Simulation summary

Formula	Space group	Functional	Net magnetic moment [μB/atom]
cobalt mercury thiocyanate	I-4	DFT (r2SCAN)	0.2
Y3Ni4Ga4	I-43m	DFT (r2SCAN)	0.1
Ti6TaAl3	P2_1/m	DFT (r2SCAN)	0.0
HfFe4Ag	F-43m	DFT (r2SCAN)	1.5
CePd3As2	C2/m	DFT (r2SCAN)	0.0
HfW2Mn9	R-3m	DFT (r2SCAN)	0.0
NpCd11	Pm-3m	DFT (r2SCAN)	0.0
Co2NiZn8	Immm	DFT (r2SCAN)	0.0
ScTiRuO6	P-31c	DFT (r2SCAN)	0.0
FeNi6Rh	P4/mmm	DFT (r2SCAN)	1.1
Mn2Ir6B	Fm-3m	DFT (r2SCAN)	0.0
NaAg5F8	C2	DFT (r2SCAN)	0.0